First-principles data

formula; symmetry; functional; result
BiMoS3; P2_1, no. 4; r2SCAN+rVV10; E_f -0.7 eV atom⁻¹
YSbO4; P2/c, no. 13; HSE06; "calculated minimum direct band gap 4.43 eV; calculated E_gap with SO coupling 4.40 eV"
Ti3C; P6_3/mmc, no. 194; r2SCAN; "density 4.53 g/cm^3; signed distance to the hull of all other phases (positive above) 66 meV/atom; crystal binding energy relative to isolated atoms 5.92 eV atom⁻¹; Fermi-level density of states 0.61 per eV per atom"
Mn6IrGa; Fm-3m; r2SCAN; volume per atom 14 A^3/atom
MnRu3Si4; P2_1, no. 4; r2SCAN; volume per atom 13 A^3/atom
IrTaO5; P2_1/c, no. 14; r2SCAN+rVV10; "density 9.58 g/cm^3; signed distance to the hull of all other phases (positive above) 72 meV/atom; crystal binding energy relative to isolated atoms 6.23 eV atom⁻¹; Fermi-level density of states 0.33 per eV per atom"
K3CoO2; Pnma, no. 62; r2SCAN; volume per atom 21 A^3/atom
LaWO5; P2_1/c, no. 14; r2SCAN+rVV10; "density 7.40 g/cm^3; signed distance to the hull of all other phases (positive above) 104 meV/atom; crystal binding energy relative to isolated atoms 6.60 eV atom⁻¹"
KTlBiF6; P31c, no. 159; HSE06; "calculated minimum direct band gap 4.09 eV; calculated E_gap with SO coupling 3.96 eV"
Er2Al3N5; Cmc21; r2SCAN; E_f -1.7 eV atom⁻¹
MnInAlSe4; I-4, no. 82; r2SCAN+rVV10; "maximum local magnetic moment 4.29 μB; magnetization 0.00 T; ferromagnetic stabilization energy relative to the lowest competing magnetic order -7 meV per magnetic atom"
Ta2Ni4Ir3Se; Cmmm, no. 65; r2SCAN+rVV10; E_f -0.1 eV atom⁻¹